First-principles data

Within transition-state theory on rev-vdW-DF2//r2SCAN+rVV10, the reaction N2H4 → NHNH2* + H* (dissociative adsorption) on uncovered InAs(110) surface (1.57 nm² surface cell) (remark: r2SCAN+rVV10 missed its lab check on barriers) is found to have a log10 of the rate constant in s⁻¹ from the adsorbed state at 400 °C of -0.5.
Within HSE06, the Mo_i defect in cubic Sc2O3 (space group Ia-3) (remark: a lower state may be missing; a charge may not be stable; this method missed its lab check on levels) is found to have an E_ZPL (hole capture, initial charge +2) of 2.91 eV, a dFC (hole capture, initial charge state +2) of 0.92 eV, a vertical emission energy for radiative hole capture by the +2 state of 2.00 eV and a PL FWHM (300 K, hole capture, initial charge +2) of 0.63 eV.
The B_Be defect in wurtzite BeO (space group P63mc) (trigonal C_3v center, charge q = +1) was studied in RPBE at r2SCAN's lattice, where its average B–O bond length over 4 bonds to the defect B equals 1.513 Å.
The ligand transfer F* + Ga(CH3)3 → CH3* + GaF(CH3)2, which hands CH3 to a top Al atom (originally bonded to 6 F) on α-AlF3(01-12) at its sixfold site (1.92 nm² cell) was studied in r2SCAN+rVV10 (remark: this method missed its lab check on barriers; a higher saddle may lie on the way; the barrier may be largely the molecule's release from another site; the saddle may be that of another motion), where its forward activation barrier starting from the adsorbed reactant equals 1.38 eV, its transition state energy with respect to the separated reactants equals -0.11 eV and its activation energy of the reverse reaction, measured from the adsorbed products equals 1.49 eV.
The etch step (*N)2(*NH)Si(OCH3) + HF(g) + H2O(g) → (*N)2(*NH)SiF + CH3OH(g) + H2O(g) (HF replacing OCH3, with H2O as the proton's relay) on β-Si3N4(0001) with surface group densities of 6.0 nm⁻² for NH2 and 6.0 nm⁻² for NH (1.50 nm² surface cell) was studied in RPBE//r2SCAN+rVV10 (remark: r2SCAN+rVV10 missed its lab check on barriers; a lower path may exist; a proton is already shared or passed in the adsorbed state), where its E(TS) − E(adsorbed reactants) equals 2.09 eV.
Within HSE06//r2SCAN+rVV10, the removal of one surface atom as H2O(g) on amorphous HfO2 with 10.0 HCl nm⁻² adsorbed on the clean surface (1.20 nm² surface cell) (remark: not checked against measurements; a rebuilt layer, which a real surface needn't reach; an upper bound; one patch of a glass that a learned potential made) is found to have a minimum removal energy over the sites sampled, any ligands coming from the surface of 0.85 eV.
Within HSE06, the C_O-C_Si associate in low quartz (SiO2) (charge-state-specific ground-state geometry) (remark: the supercell may bias an open shell's anisotropy; not checked against measurements) is found to have a formation energy change ΔE_form at the VBM for defect charge +1 and a -1.5% hydrostatic change in cell volume of -88 meV, a formation energy change ΔE_form at the VBM for defect charge +1 and a +1.5% hydrostatic change in cell volume of 107 meV, a strain-induced shift in formation energy under -2% in-plane biaxial strain on (001), q = +1, EF = E_VBM of -384 meV, a strain-induced shift in formation energy under +2% in-plane biaxial strain on (001), q = +1, EF = E_VBM of 504 meV, a strain-induced shift in formation energy for the lowest-energy defect orientation, uniaxial stress along [100], -1% strain, q = +1, EF = E_VBM of -163 meV and a strain-induced shift in formation energy for the lowest-energy defect orientation, uniaxial stress along [100], +1% strain, q = +1, EF = E_VBM of 80 meV.
Within r2SCAN+rVV10 with PBEsol's Born charges and ε∞, SrHfO3 (perovskite, 8 f.u.) with Na-for-Sr substitution (×2) and O vacancy (×1) (lowest-energy configuration found, zero stress, space group Pm, pseudocubic axes a ≤ b ≤ c, single-domain response at 0 K and constant strain) (remark: not checked against measurements) is found to have a differential permittivity along c averaged over fields from −1 to +1 MV/cm of 25.5, a polarization change ΔP along c under an applied field of 1 MV/cm of 2.17 μC/cm2 and an energy stored per unit volume in a 1 MV/cm field parallel to c of 1.08 J/cm³.
the transition state in the aqueous cleavage of the Ga-N bond of Ga(OH)F(H2O)-NHGa(OH)2(H2O) (a cluster model of GaN) by OH⁻ (3 further explicit waters, etchant at 1 mol/L, hydrolysis; at this point: Ga-N breaks) was studied in B3LYP-D4/C-PCM, where its distance between the central Ga and the leaving N equals 2.994 Å and its imaginary frequency magnitude equals 112 1/cm.
Within TASK on r2SCAN geometries, the 4H polytype of SiC (P6₃mc) with oxygen substituted for 6.25% of its silicon atoms (3.0×10²¹ dopants per cm³) (periodically repeated neutral dopants, k site coordinated by 4 C, r2SCAN lattice constants of the pristine host, site symmetry m, no SOC) (remark: not checked against measurements; the structure may be peculiar to so small a cell; another form is close in energy, and other methods may prefer it; the valence band edge is ill-defined) is found to have a shift on doping of the fourth-lowest level into which the valence band edge splits of 0.524 eV and a spectral weight of the fourth-lowest level into which the valence band edge splits of 25 %.
Within r2SCAN+rVV10, the etch step *OH + *OH → *O + H2O(g) (H2O forming from OH and a neighbouring OH; once the site has reacted with 2 HF) on clean monoclinic WO3(001) surface (1.08 nm² surface cell) is found to have a r(O-H) at the TS, bond formed of 1.27 Å, a r(O-H) at the TS, bond broken of 1.18 Å, a r(O-W) at the TS, bond broken of 1.99 Å and a lower bound for the TS imaginary mode (magnitude) of 1160 1/cm.
An O atom (bonded to 3 In and 1 Ga at 1.83 to 2.26 Å) (the lower in coupling of 2 such) in amorphous InGaO_x (In/Ga = 2/1) (no defects, quench #3) was studied in r²SCAN (remark: such values missed their lab check; a learned potential made the glass), where its oxygen-17 quadrupolar coupling C_Q equals -3.36 MHz and its η (EFG) equals 0.66.
An O atom (bonded to 4 Zn; 3.04 Å from the defect) at an O vacancy holding one H (charge +1; as H on metal; the missing O was bonded to 2 In and 2 Zn; nearest metals Zn at 2.0 Å, In at 2.3 Å, In at 2.3 Å, Zn at 3.0 Å and Zn at 3.1 Å) in amorphous indium gallium zinc oxide with an atomic ratio of In:Ga:Zn = 2:1:3 was studied in LAK on r2SCAN geometries (remark: such values missed their lab check; a learned potential made the glass), where its oxygen-17 quadrupolar coupling C_Q equals -2.78 MHz.
The Ru_Mg defect in MgZnO2 (space group Pmc21) (chemically ordered alloy) was studied in G0W0 from r2SCAN + r2SCAN relaxation energies (remark: less sure for a partly filled d or f shell; an unsure finite-size correction; the host's gap may be too narrow; not converged with the cell's size; not checked against measurements), where its ε(+2/+3) − Ev equals 0.72 eV.
A Ga atom (neighbours O at 1.81, 1.82, 1.89 and 1.93 Å; nearest metal Ga at 2.79 Å; 2.06 Å from the defect) at an O vacancy (charge +2; the missing O was bonded to 3 Ga; nearest metals Ga at 1.7 Å, Ga at 2.1 Å, Ga at 2.2 Å, Ga at 2.5 Å and Ga at 3.3 Å) in amorphous InGaO_x (In/Ga = 1/5) was studied in HSE06 ΔSCF on r2SCAN geometries (remark: not checked against measurements; a learned potential made the glass; without the cell's charged background, about 0.2 eV higher per unit of positive charge), where its Ga 2p chemical shift in binding energy, referenced to the average of all Ga sites in the defect-free film equals 0.54 eV.
Within HSE06, the N_O-V_Al associate in theta-Al2O3 (charge +1, spin 1/2, on the Al site with 4 O at a mean 1.77 Å and the O site with 3 Al at a mean 1.83 Å, about C1 symmetry, nucleus: Al with 6 O at 1.83 to 2.07 Å, 3.12 Å from the atom with the most spin) (remark: the isotropic part lacks core polarization) is found to have a smallest-magnitude principal component of A(²⁷Al) of 13.4 MHz, a ²⁷Al principal hyperfine constant Aii (middle in magnitude) of 13.6 MHz and a principal ²⁷Al hyperfine coupling of largest magnitude of 20.8 MHz.